Simulation summary

tetragonal ZrMnPt$_2$ in No. 139 / DFT (r2SCAN) / Fermi-level density of states: 0.26 per eV per atom
MoNi in Cmcm / DFT (r2SCAN) / Fermi-level density of states: 0.78 per eV per atom
NbMnB3 in Cmcm / DFT (r2SCAN) / Fermi-level density of states: 0.27 per eV per atom
Nb2VW2Mo4 in C2/m / DFT (r2SCAN) / Fermi-level density of states: 0.49 per eV per atom